BN (F4̄3m), chlorine substitutional on nitrogen, defect charge +1, spin magnetic moment 1 μB by DFT-r2SCAN -> distance from Cl to B (the 3 nearest B) 1.83 Å, stretching force constant between Cl and B (the 3 nearest B) 7.3 eV/Å², distance from Cl to B (the 4th nearest B) 2.14 Å, stretching force constant between Cl and B (the 4th nearest B) 3.6 eV/Å²